* Hf2S [P6_3/mmc, #194], tellurium-for-sulfur substitution, 1/8 substitution: TM (remark: doubtful: it includes the strain energy of another functional's geometry) substitution energy 2.66 eV
* ScGaMgO4 [R3m, #160], aluminum-for-magnesium substitution, 1/4 substitution: GGA-PBEsol substitution energy 0.19 eV
* Ti3Pt [Pm-3n, #223], iron-for-titanium substitution, 1/24 substitution: MACE-MPA-0 (machine-learned potential) substitution energy 0.55 eV
* β-Si3N4, iridium-for-silicon substitution, 1/18 substitution: LDA (remark: doubtful: it includes the strain energy of another functional's geometry) substitution energy 7.81 eV
* BaSi2 [P4332], Cs substituting for Ba, 1 in 16: BEEF-vdW (remark: doubtful: it includes the strain energy of another functional's geometry) substitution energy 2.15 eV
* 2H-WS2 [P63/mmc], Lu substituting for W, 1 in 8: SevenNet-l3i5+D3(BJ) (machine-learned potential) substitution energy -0.61 eV
* Sr5Au2Ga [Fmmm, #69], cadmium-for-gallium substitution, 1/4 substitution: r²SCAN substitution energy 0.10 eV
* MnCoPd3Ni3 [P4mm, #99], zinc-for-nickel substitution (next to 2 Co, 2 Mn, 6 Ni and 2 Pd), 1/12 substitution: r²SCAN (remark: doubtful) substitution energy -0.49 eV
* B2 YIn [Pm-3m], Zr substituting for Y, 1 in 16: r²SCAN substitution energy 0.97 eV
* Pd4GeSi3 [Pm], Sn substituting for Si (site 3 of 3), 1 in 12: HSE (remark: doubtful: it includes the strain energy of another functional's geometry) substitution energy 0.22 eV
* Sr6TiO8 [Fm-3m, #225], scandium-for-strontium substitution, 1/12 substitution: vdW-DF-cx (remark: doubtful: it includes the strain energy of another functional's geometry) substitution energy 0.58 eV
* Y6Te3Se2 [C2/m, #12], phosphorus-for-selenium substitution, 1/6 substitution: r²SCAN+SOC (remark: doubtful: it includes the strain energy of another functional's geometry) substitution energy 0.02 eV
* antiperovskite Ca3SnO [Pm-3m], Se substituting for O, 1 in 7: HSE substitution energy 3.48 eV
* ordered Mg0.5Cd0.25Zn0.25S [I-42m, #121], silver-for-cadmium substitution, 1/5 substitution: GGA-PBEsol substitution energy 2.12 eV
* Hf6C [P-31m, #162], silicon-for-carbon substitution, 1/4 substitution: GGA-PBEsol substitution energy 2.63 eV
* pyrochlore In2Si2O7, lead-for-indium substitution, 1/8 substitution: GGA-PBEsol (remark: doubtful) substitution energy 2.66 eV